First-principles data

| formula | space group | case | functional | mean atomic volume [Å^3/atom] |
|---|---|---|---|---|
| CuPo | F-43m | - | HSE06 | 27.9 |
| Ba4Mg3Zn | P4/mmm, #123 | - | r²SCAN+SOC | 39.7 |
| Ag4CuAuBi2Te8 | I-4m2, #119 | - | r2SCAN | 29.0 |
| HfIrGa5 | P4/mmm, #123 | - | PET-MAD-S 1.6 (machine-learned potential) | 16.9 |
| Cu2ZnSiTe2Se2 | Fmm2, #42 | at 8 GPa | PET-OMAD-S (machine-learned potential) | 21.2 |
| MgTiZnGa | Pmmm, #47 | - | rMS-RPBEl | 16.5 |
| Rb2SBr4 | I4/mmm, #139 | - | PET-OMat-S (machine-learned potential) | 40.2 |
| SnZnSSe | P3m1, #156 | +3% equibiaxial strain in (0001) | r²SCAN+rVV10 | 26.5 |